First-principles data

formula & symmetry & theory & V/N [Å^3/atom] \\
\hline
PtMoS$_2$Te$_2$ & P3m1 & PBE+D3(BJ) & 20.4 \\